DFT results

When a (03-32)-oriented surface of MnSb2O6 (P321) is calculated with r2SCAN+U, the surface energy is 1.30 J/m2.
We ran DFT-r2SCAN on a (001)-oriented surface of W5Ge3 (I4/mcm) and found that its surface energy is 0.94 J/m2.
When the (111) surface of Cd2SnO4 (Pbam) is calculated with DFT-r2SCAN, the surface energy is 1.09 J/m2.
When a (100)-oriented surface of Zn(N3)2 (C2) is calculated with DFT-r2SCAN, the surface energy is 0.37 J/m2.
When the (10-14) surface of SnSb3 (R-3m) is calculated with r2SCAN+rVV10, the surface energy is 0.44 J/m2.
When the (112) surface of VCoP (Pnma) is calculated with DFT-r2SCAN, the surface energy is 2.26 J/m2.
We ran DFT-r2SCAN on a (101)-oriented surface of LaPtSi2 (Cmcm) and found that its surface energy is 1.33 J/m2.
We ran r2SCAN+U on the (201) surface of Mg6ZnMnO8 (P4/mmm) and found that its surface energy is 1.29 J/m2.
We ran DFT-r2SCAN on a (0001)-oriented surface of ordered Hf0.75Zr0.25 (P63/mmc) and found that its surface energy is 1.90 J/m2.
We ran r2SCAN+rVV10 on a (103)-oriented surface of BiSc3Te2 (Immm) and found that its surface energy is 0.54 J/m2.
We ran DFT-r2SCAN on a (230)-oriented surface of Mg2InAsN4 (Pmn21) and found that its surface energy is 1.52 J/m2.
We ran DFT-r2SCAN on the (310) surface of B2 ScMg (Pm-3m) and found that its surface energy is 1.24 J/m2.